Calculated properties

- Ge4SSeTe2 in P21/m, sheet, 1 layer: DFT (LDA) E_vac − E_CBM 3.95 eV
- W, (110)-oriented surface, 4.5 Å thick layer: DFT-PBE D(E) averaged from about 0.2 eV below to about 0.2 eV above E_F 0.973 states/eV per atom
- ordered W0.5Mo0.5Se2 in P-6m2, Cr_{W}, 1/4 substitution: rev-vdW-DF2 (remark: doubtful) energy of substitution 0.35 eV
- Ge3Si2Sn in P3m1, H_{i} (q = 0), relative to the pure elements, supercell of 48 atoms: PET-OMat-S (machine-learned potential) E_f 1.10 eV
- Hf3Sc in P6_3/mmc, (10-10)-oriented surface, 11.1 Å thick layer: DFT-PBE D(E) averaged from about 0.2 eV below to about 0.2 eV above E_F 1.165 states/eV per atom
- ordered In0.5Al0.5As0.5Sb0.5 in R3m, (11-20)-oriented surface, 6.6 Å thick layer: DFT-HSE06 E_vac − E_CBM 4.45 eV
- BiCl4Li in C2/m, 2D sheet, number of layers: 1: r2SCAN+rVV10 calculated minimum direct band gap 3.581 eV
- CoIrNi2Si4 in P21/m: PET-OMat-S (machine-learned potential) heat of formation -0.54 eV/atom